1. cubic HgRb2Te (Fm-3m), at the lattice parameters of K2HgTe: LDA calculated energy gap 1.78 eV
2. CsCo2P2 (I4/mmm), -0.8% uniaxial strain along [001]: HSE06 calculated energy gap 0.00 eV
3. C2H3AgClN (P21/m), at 4.5 GPa: HSE06+D3(BJ) calculated energy gap 4.14 eV
4. orthorhombic Au2KPSe4 (I222), external pressure of 4.5 GPa: HSE06 calculated energy gap 0.90 eV
5. tetragonal GaAuSe2 (I-42d): vdW-DF3-opt2 calculated energy gap 0.00 eV
6. rhombohedral Al5PBi2Sb2 (R3m): HSE06 calculated energy gap 0.42 eV
7. CdBe3Te4 (R3m): HSE06 calculated energy gap 2.00 eV
8. trigonal BiZnLiF6 (P3): AM05 calculated energy gap 4.73 eV
9. tetragonal GaInZnSe4 (I-4): r2SCAN+D3(BJ)-ATM calculated energy gap 1.52 eV
10. tetragonal Cu4Ni (I4/m): r2SCAN+rVV10 calculated energy gap 0.00 eV [experimental value: Cu0.8Ni0.2 (alloy): band gap = 0 eV (metallic, no gap)]
11. trigonal SnZr2S2Se4 (P3m1), ε_[11-20] = -1.2%, uniaxial: HISS calculated energy gap 1.10 eV
12. cubic SnGaCu (F-43m): HSE06 calculated energy gap 0.00 eV
13. tetragonal AlBN2 (P-4m2), external pressure of 2.5 GPa: MGGAC calculated energy gap 3.54 eV
14. Zr4C3N (Cmmm): TM calculated energy gap 0.00 eV
15. rhombohedral AuBa2N (R3m): DD-PBE0 calculated energy gap 1.28 eV
16. trigonal Ge3C (P3m1), (10-10) plane strained biaxially by -1.6%: GFN1-xTB (tight binding) calculated energy gap 0.00 eV
17. ZrTi2Pt3Si3 (P3m1), -1% biaxial strain in the (0001) plane: PBEsol0 calculated energy gap 2.41 eV
18. CdAl2O4 (P-42m): HSE06 calculated energy gap 4.10 eV
19. tetragonal InIr2Sc (P4/mmm): rMS-RPBEl calculated energy gap 0.00 eV
20. monoclinic Sr4O2I3Br (Cm): HSE06 calculated energy gap 4.45 eV
21. cubic Rh4YMg (F-43m): PBEsol+DMFT calculated energy gap 0.00 eV
22. Zr4Ta4HgAu3 (I4mm): r2SCAN calculated energy gap 0.00 eV
23. tetragonal TiHfSi (P4/nmm), ε_[110] = +0.8%, uniaxial: PBEsol+DMFT calculated energy gap 0.00 eV
24. Ca2PtNiN (P4/mmm): HSE06 calculated energy gap 0.00 eV